polar orthorhombic (Pca21) Hf0.5Zr0.5O2 with Ba on 3.12% of the cation sites and compensating vacancies on 1.56% of the O sites, (001) film at +3% biaxial strain, one quasi-random Zr16Hf15BaO63 cell, single domain, axis 1 the long one and 3 along the polarization as counted from fluorite | DFT (LDA) (remark: not checked against measurements) | piezoelectric constant d33,f of a clamped film (along its normal): -7.88 pm/V
wurtzite GaN with Y on 8.33% of the cation sites, (0001) film at -3% biaxial strain, one quasi-random Ga44Y4N48 cell, single domain | DFT (PBEsol) (remark: the same calculation in r2SCAN+rVV10 missed its lab check) | piezoelectric constant d33,f of a clamped film (along its normal): 1.47 pm/V